When Sr₂CaPd [Cmcm, no. 63] is calculated with DFT-r2SCAN, the interband imaginary permittivity ε″ at 3 eV is 4.3 and the interband imaginary permittivity ε″ at 5 eV is 2.2.

When AuSnNb2S4 [P-3m1] is calculated with DFT-r2SCAN, the interband imaginary permittivity ε″ at 0.5 eV is 6.3, the interband imaginary permittivity ε″ at 0.75 eV is 3.8, the interband imaginary permittivity ε″ at 1 eV is 5.7, the interband imaginary permittivity ε″ at 1.25 eV is 10, the interband imaginary permittivity ε″ at 1.5 eV is 9.7 and the interband imaginary permittivity ε″ at 2 eV is 13.

We ran DFT-r2SCAN on MgZr₃NiIr₂Al₂ [Amm2, no. 38] and found that its interband imaginary permittivity ε″ at 3 eV is 15 and its interband imaginary permittivity ε″ at 5 eV is 8.5.

When CuNiSe4 [C2/m] is calculated with DFT-r2SCAN, the interband imaginary permittivity ε″ at 3 eV is 8.1 and the interband imaginary permittivity ε″ at 5 eV is 3.1.

When CaZnGa₂Al [I-4m2, no. 119] is calculated with DFT-r2SCAN, the interband imaginary permittivity ε″ at 3 eV is 22 and the interband imaginary permittivity ε″ at 5 eV is 6.0.

When PuZn₂P₂ [P-3m1, no. 164] is calculated with DFT-r2SCAN, the interband imaginary permittivity ε″ at 0.5 eV is 21, the interband imaginary permittivity ε″ at 0.75 eV is 29, the interband imaginary permittivity ε″ at 1 eV is 20, the interband imaginary permittivity ε″ at 1.25 eV is 13, the interband imaginary permittivity ε″ at 1.5 eV is 6.0 and the interband imaginary permittivity ε″ at 2 eV is 5.6.

We ran DFT-r2SCAN on Ru₇B₃ [P6₃mc, no. 186] and found that its interband imaginary permittivity ε″ at 3 eV is 20 and its interband imaginary permittivity ε″ at 5 eV is 11.

We ran DFT-r2SCAN on Pt₂CuSi₄ [R-3m, no. 166] and found that its interband imaginary permittivity ε″ at 0.5 eV is 60, its interband imaginary permittivity ε″ at 0.75 eV is 29, its interband imaginary permittivity ε″ at 1 eV is 21, its interband imaginary permittivity ε″ at 1.25 eV is 17, its interband imaginary permittivity ε″ at 1.5 eV is 18 and its interband imaginary permittivity ε″ at 2 eV is 17.

When Tb₃Rh₃Ga₈ [Immm, no. 71] is calculated with DFT-r2SCAN, the interband imaginary permittivity ε″ at 0.5 eV is 49, the interband imaginary permittivity ε″ at 0.75 eV is 44, the interband imaginary permittivity ε″ at 1 eV is 35, the interband imaginary permittivity ε″ at 1.25 eV is 25, the interband imaginary permittivity ε″ at 1.5 eV is 22 and the interband imaginary permittivity ε″ at 2 eV is 21.

When ordered CaPd₂Ge₁.₅Si₀.₅ [P-4m2, no. 115] is calculated with DFT-r2SCAN, the interband imaginary permittivity ε″ at 3 eV is 4.4 and the interband imaginary permittivity ε″ at 5 eV is 6.8.

We ran DFT-r2SCAN on Ca₃AuGa₂ [Cmmm, no. 65] and found that its interband imaginary permittivity ε″ at 0.5 eV is 34, its interband imaginary permittivity ε″ at 0.75 eV is 38, its interband imaginary permittivity ε″ at 1 eV is 26, its interband imaginary permittivity ε″ at 1.25 eV is 20, its interband imaginary permittivity ε″ at 1.5 eV is 13 and its interband imaginary permittivity ε″ at 2 eV is 9.4.

When SrCu2Ga [P63/mmc] is calculated with DFT-r2SCAN, the interband imaginary permittivity ε″ at 3 eV is 3.3 and the interband imaginary permittivity ε″ at 5 eV is 5.1.

We ran DFT-r2SCAN on Ba2Pd6SbP [R-3m] and found that its interband imaginary permittivity ε″ at 3 eV is 8.6 and its interband imaginary permittivity ε″ at 5 eV is 4.8.

We ran DFT-r2SCAN on BaAg₂AuIn [Imm2, no. 44] and found that its interband imaginary permittivity ε″ at 0.5 eV is 69, its interband imaginary permittivity ε″ at 0.75 eV is 41, its interband imaginary permittivity ε″ at 1 eV is 38, its interband imaginary permittivity ε″ at 1.25 eV is 29, its interband imaginary permittivity ε″ at 1.5 eV is 21 and its interband imaginary permittivity ε″ at 2 eV is 9.3.

When BaRh2Sn2 [Fddd] is calculated with DFT-r2SCAN, the interband imaginary permittivity ε″ at 3 eV is 7.3 and the interband imaginary permittivity ε″ at 5 eV is 7.0.

We ran DFT-r2SCAN on ScMnRu₂C [P4/mmm, no. 123] and found that its interband imaginary permittivity ε″ at 3 eV is 20 and its interband imaginary permittivity ε″ at 5 eV is 8.6.